First-principles data

α-quartz SiO2, substitutional As on the Si site, charge 0, spin 1/2, about C2 symmetry, nucleus: O with 2 Si at 1.61 to 1.62 Å, 4.17 Å from the atom with the most spin, mean of 2 alike
functional: r²SCAN on HSE06 geometries
remark: this charge is never the stable one
¹⁷O quadrupolar coupling constant CQ: -4.75 MHz
atomic spin population (Voronoi partitioning): 0.016 electrons

monoclinic HfO2 (space group P2_1/c), Au interstitial, charge +2, spin 1/2, about Ci symmetry, nucleus: O with 1 Au at 2.09 Å and 3 Hf at 2.13 to 2.26 Å, 2.09 Å from the atom with the most spin, mean of 2 alike
functional: r²SCAN on HSE06 geometries
remark: this charge is never the stable one
¹⁷O quadrupolar coupling constant CQ: -5.35 MHz
atomic spin population (Voronoi partitioning): 0.136 electrons